Calculated properties

r²SCAN+rVV10 run on a shorted capacitor of polar (Pca21) Hf0.5Zr0.5O2 (001) between W(110) electrodes, 8 cation planes thick, ordered alloy, bcc W strained to fit the film, single domain, polarization counted from cubic fluorite, with Si in place of all the outermost cations at its top interface, polarized toward the top interface, planes counted from the interface that the polarization points away from (remark: not checked against measurements) finished: polar cation–anion offset (out of plane, cation plane no. 2) = 0.26 Å, polar cation–anion offset (out of plane, cation plane no. 3) = 0.28 Å, polar cation–anion offset (out of plane, cation plane no. 4) = 0.28 Å, polar cation–anion offset (out of plane, cation plane no. 5) = 0.28 Å, polar cation–anion offset (out of plane, cation plane no. 6) = 0.29 Å, polar cation–anion offset (out of plane, cation plane no. 7) = 0.31 Å
r²SCAN+rVV10 run on shorted metal-ferroelectric-metal structure of Pca2_1 Hf0.5Zr0.5O2(001) with Mo(110) as top and bottom electrodes, 8 cation planes thick, ordered alloy, bcc Mo strained to fit the film, abrupt single-domain model, polarization counted from cubic fluorite, with 1/2 O removed and 1/2 F added for each outermost cation at its top interface, polarized away from the top interface, planes counted from the interface that the polarization points away from (remark: not checked against measurements) finished: polar cation–anion offset (out of plane, cation plane no. 2) = 0.27 Å, polar cation–anion offset (out of plane, cation plane no. 3) = 0.29 Å, polar cation–anion offset (out of plane, cation plane no. 4) = 0.29 Å, polar cation–anion offset (out of plane, cation plane no. 5) = 0.29 Å, polar cation–anion offset (out of plane, cation plane no. 6) = 0.29 Å, polar cation–anion offset (out of plane, cation plane no. 7) = 0.29 Å
r²SCAN+rVV10 run on a shorted capacitor of polar (Pca21) Hf0.5Zr0.5O2 (001) between RuAl(110) electrodes, 8 cation planes thick, ordered alloy, CsCl-type RuAl strained to fit the film, abrupt single-domain model, polarization counted from cubic fluorite, polarized from bottom to top, with one O vacancy in the outermost layer at the top interface, one per 79 Å², neutral cell, planes counted from the interface that the polarization points away from (remark: not checked against measurements) finished: polar cation–anion offset (out of plane, cation plane no. 2) = 0.28 Å, polar cation–anion offset (out of plane, cation plane no. 3) = 0.29 Å, polar cation–anion offset (out of plane, cation plane no. 4) = 0.29 Å, polar cation–anion offset (out of plane, cation plane no. 5) = 0.30 Å, polar cation–anion offset (out of plane, cation plane no. 6) = 0.30 Å, polar cation–anion offset (out of plane, cation plane no. 7) = 0.31 Å
r²SCAN+rVV10 run on shorted metal-ferroelectric-metal structure of Pca2_1 ZrO2(001) with Rh(111) as top and bottom electrodes, 8 cation planes thick, fcc Rh strained to fit the film, abrupt single-domain model, polarization counted from cubic fluorite, planes counted from the interface that the polarization points away from (remark: not checked against measurements) finished: polar cation–anion offset (out of plane, cation plane no. 2) = 0.32 Å, polar cation–anion offset (out of plane, cation plane no. 3) = 0.32 Å, polar cation–anion offset (out of plane, cation plane no. 4) = 0.32 Å, polar cation–anion offset (out of plane, cation plane no. 5) = 0.33 Å, polar cation–anion offset (out of plane, cation plane no. 6) = 0.34 Å, polar cation–anion offset (out of plane, cation plane no. 7) = 0.36 Å
r²SCAN+rVV10 run on short-circuited Rh(001)/Hf0.5Zr0.5O2(001)/Rh(001) capacitor with the film in the ferroelectric Pca2_1 phase, 8 cation planes thick, ordered alloy, fcc Rh strained to fit the film, abrupt single-domain model, polarization counted from cubic fluorite, planes counted from the interface that the polarization points away from (remark: not checked against measurements; the electrode is strained by up to 6.2%; an electrode reconstructed) finished: polar cation–anion offset (out of plane, cation plane no. 2) = 0.31 Å, polar cation–anion offset (out of plane, cation plane no. 3) = 0.32 Å, polar cation–anion offset (out of plane, cation plane no. 4) = 0.32 Å, polar cation–anion offset (out of plane, cation plane no. 5) = 0.32 Å, polar cation–anion offset (out of plane, cation plane no. 6) = 0.33 Å, polar cation–anion offset (out of plane, cation plane no. 7) = 0.34 Å
r²SCAN+rVV10 run on shorted metal-ferroelectric-metal structure of Pca2_1 Hf0.5Zr0.5O2(001) with Nb(110) as top and bottom electrodes, 8 cation planes thick, ordered alloy, bcc Nb strained to fit the film, abrupt single-domain model, polarization counted from cubic fluorite, planes counted from the interface that the polarization points away from (remark: not checked against measurements) finished: polar cation–anion offset (out of plane, cation plane no. 2) = 0.27 Å, polar cation–anion offset (out of plane, cation plane no. 3) = 0.28 Å, polar cation–anion offset (out of plane, cation plane no. 4) = 0.29 Å, polar cation–anion offset (out of plane, cation plane no. 5) = 0.29 Å, polar cation–anion offset (out of plane, cation plane no. 6) = 0.29 Å, polar cation–anion offset (out of plane, cation plane no. 7) = 0.30 Å
r²SCAN+rVV10 run on (001)-oriented polar orthorhombic Hf0.5Zr0.5O2 (space group Pca2_1) between short-circuited tantalum-terminated TaN(111) electrodes, 8 cation planes thick, ordered alloy, rock-salt TaN strained to fit the film, abrupt single-domain model, polarization counted from cubic fluorite, planes counted from the interface that the polarization points away from (remark: not checked against measurements; an electrode reconstructed) finished: polar cation–anion offset (out of plane, cation plane no. 2) = 0.31 Å, polar cation–anion offset (out of plane, cation plane no. 3) = 0.32 Å, polar cation–anion offset (out of plane, cation plane no. 4) = 0.32 Å, polar cation–anion offset (out of plane, cation plane no. 5) = 0.32 Å, polar cation–anion offset (out of plane, cation plane no. 6) = 0.33 Å, polar cation–anion offset (out of plane, cation plane no. 7) = 0.32 Å